Simulation summary

Nb2CO (R-3m), neutral O vacancy, 28-atom cell
functional: DFT-PBEsol
average outward breathing displacement of the defect's nearest neighbours: -0.170 Å
largest atomic shift in the host crystal: 0.184 Å

LiCuZr4S8 (I-4m2, tetragonal), neutral S vacancy (next to 1 Cu and 3 Zr), 28-atom cell
functional: DFT-PBE
average outward breathing displacement of the defect's nearest neighbours: 0.458 Å
largest atomic shift in the host crystal: 0.578 Å